LaAuSi (space group P6₃mc) / DFT-PBEsol / a 4.341 Å / c 8.301 Å / mass density 8.922 g/cc / nearest-neighbor distance averaged over all atoms 2.741 Å
Li2PdSb (space group F-43m) / DFT-PBEsol / density of states within about 0.2 eV of the Fermi energy 0.308 states/eV per atom / Fermi-surface average of vF 8.162 10⁵ m/s / Drude ħω_p (rms average over x, y and z) 6.013 eV / direction-averaged ρλ 11.56 10⁻¹⁶ Ω m²
YVN₂ (space group R-3m) / BLYP / volume 12 A^3/atom
Y₄Rh₄PbSi₃ (space group I4mm) / DFT-HSE06 / lowest q = 0 optical phonon frequency ν_opt (minus sign if imaginary) 81.00 cm^-1
ThCr2Si2-type SrCo₂Si₂ / DFT-PBEsol (remark: without LO-TO splitting) / highest optical phonon frequency at Γ 398 cm^-1
RbLiHgSe2 (space group I-4m2) / PET-OMAD-S (machine-learned potential) / K0 24 GPa
MnRhPtZn (space group F-43m) / DFT-HSE06 / c44 106.4 GPa / largest single-site spin moment (m_max) 4.287 μB / Poisson's ratio (Hill) 0.298 / polycrystalline longitudinal sound velocity 4.792 km/s / polycrystalline transverse sound velocity 2.570 km/s / Debye temperature from elastic wave velocities 352.1 K
SrScAgS₃ (space group Cmcm), in the SrScAgSe₃ lattice / DFT-PBEsol / theoretical smallest valence-to-conduction band gap at the same k-point 1.476 eV
VNi₂Si₂ (space group I4/mmm) / DFT-HSE06 / lowest q = 0 optical phonon frequency ν_opt (minus sign if imaginary) 131.8 cm^-1
YSi2 (space group P6/mmm), +3.6% uniaxial strain along [1-100] / SevenNet-0 (machine-learned potential) (remark: without LO-TO splitting) / highest optical phonon frequency at Γ 340 cm^-1
A15 Ta₃Si (space group Pm-3n) / DFT-r2SCAN / mass density 14.31 g/cc / nearest-neighbor distance averaged over all atoms 2.624 Å / a 5.098 Å / avg. distance from Ta to its 14 NNs 2.962 Å; vs experiment: Ta3Si (PTi3 type, P42/n): density = 14.11 g/cm³
LiRbHgTe (space group F-43m) / DFT-PBEsol (remark: doubtful: the cell is unstable against strain in DFT) / c11 34.62 GPa / c12 13.30 GPa / c44 -28.11 GPa
B2 TiRu (space group Pm-3m), -1.5% uniaxial deformation along [111] / r²SCAN+SOC / theoretical energy gap 0.0 eV; vs experiment: unstrained TiRu (B2, Pm-3m): band gap = 0 eV (a metal, no gap)
AlRhF₆ (space group R-3) / DFT-HSE06 / lowest q = 0 optical phonon frequency ν_opt (minus sign if imaginary) 143.4 cm^-1
SrSnO3 (space group Cmcm), +1.6% uniaxial strain along [100], other dimensions held / PBEsol+D3 / ΔE vs. the undeformed cell 3.184 meV/atom / longitudinal stress in uniaxial tension (+) or compression (−) 4.772 GPa
HfPt₂Ga (space group P6₃/mmc) / DFT-PBEsol / lowest q = 0 optical phonon frequency ν_opt (minus sign if imaginary) 62.89 cm^-1